Formula; Symmetry; System; Functional; Volume [Å³/atom]
tetragonal TiCuAl₂; P4/mmm; -; OFR2; 14
CaPtCu4; P-6m2; -; PBEsol; 15
triclinic Hf₂ZrTiS₄Se₄; P1; -; LDA; 21
tetragonal ordered Si₀.₅Ge₀.₅S₂; I4₁/a; -; LDA; 20
tetragonal PbSi₅C₆; P4̄m2; -; LDA; 11
beta-divanadium nitride; P3̄1m; -; PBEsol; 10
hexagonal GaAl₂N₃; P6₃mc; -; PBEsol; 11
tetragonal ordered ZnS₀.₂₅Se₀.₇₅; I4̄2m; +2% [001] uniaxial strain; r2SCAN+rVV10+SOC; 22